compound  symmetry  system  method  result
GeSiN2  R3m  +1% biaxial strain in the (0001) plane  DFT (LDA)  energy relative to the unstrained structure 3.529 meV/atom; half-trace of the in-plane stress tensor (compression negative) 4.283 GPa
ordered Hg0.5Zn0.5S  P63mc  uniaxial strain ε = +1.6% along [11-20]  DFT-r2SCAN  energy relative to the unstrained structure 1.034 meV/atom; stress along the uniaxial loading direction (positive for tension) 0.912 GPa